DFT results

Crystal	Symmetry	Case	Functional	Remark	Result
an N dangling bond (backed by two Si) with added H near the interface of Si3N4 on the polar faces of GaN	-	2.5 Å into the amorphous Si3N4 from interface 2, the N face, (000-1), of GaN against Si3N4	DFT-r2SCAN	one site in one model; a lower structure may be missing; a form with H as a separate proton is probably lower; not checked against measurements	energy gain on capture of a free H atom (positive if bound) without change of the charge state 0 4.10 eV; binding energy (BE) relative to gas-phase atomic H (EF − E_VBM = 0 in GaN, positive means bound) 2.97 eV
HfZrO4 (hafnium zirconate)	Pc, monoclinic	Y–Sc complex (Y_Hf–Sc_Hf), polar orthorhombic phase, Hf and Zr in alternate (001) planes, charge -1, spin 1/2, about C1 symmetry, nucleus: Hf with 7 O at 2.08 to 2.23 Å, 3.58 Å from the atom with the most spin	PBEsol on HSE06 geometries	this charge is never the stable one; the isotropic part lacks core polarization	isotropic hyperfine coupling constant of ¹⁷⁷Hf -12.2 MHz; ¹⁷⁷Hf anisotropic hyperfine parameter b (A∥ = a + 2b) -0.16 MHz
amorphous indium-zinc oxide (1:1 In:Zn)	-	O atom (bonded to 1 In and 3 Zn at 1.96 to 2.13 Å), defect-free quenched configuration #6	LAK on r²SCAN geometries	such values missed their lab check; a learned potential made the glass; the sign means little, as η is near 1	¹⁷O quadrupole coupling constant (C_Q) -1.97 MHz
hydroxylated (101) face of α-cristobalite SiO2 with 4.9 OH nm⁻² present as single silanols	-	band of the antisymmetric deformation of CH3 bonded to N (the higher in wavenumber of 2 such; one mode per cell) at the reacting site before the step O-Hf(NEtMe)(OH)2* + H2O → O-Hf(OH)3* + HNEtMe (earlier: Hf(NEtMe)4 binds at O-H and loses NEtMe as HNEtMe, then H2O replaces the grafted group's NEtMe with OH, releasing HNEtMe (twice)), cell area 1.6 nm²	DFT-PBEsol	not checked against measurements; rough, from few k-points	integrated IR absorption intensity per cell, summed over both in-plane polarisations 7.3 km/mol